First-principles data

Formula	Space group	System	Method	Result
Al3IrRu2Sc3	P-62m	-	r2SCAN	unit-cell edge length a 6.731 Å; c lattice constant 3.884 Å; volumetric mass density 6.648 g cm⁻³; mean nearest-neighbour (NN) spacing 2.638 Å; separation of the closest pair of atoms 2.554 Å
VMo2WSe8	Pmm2	neutral Se vacancy defect (next to 2 Mo and 1 V), 24 atoms per supercell	PBEsol	mean density of states in a window of roughly ±0.4 eV centred on EF 0.368 states/eV per atom; net magnetic moment of the simulation cell (spin only) 0.000 μB; highest spin moment of any atom 0.000 μB
Rb2VF4	I4/mmm	-	HSE06	theoretical largest Eg near the Fermi energy 3.288 eV; theoretical HOMO-LUMO gap 3.288 eV; highest spin moment of any atom 2.433 μB
Co5V2Ta	I4/mmm	(100) surface, 9.0 Å thick	HSE06	mean density of states in a window of roughly ±0.2 eV centred on EF 0.630 states/eV per atom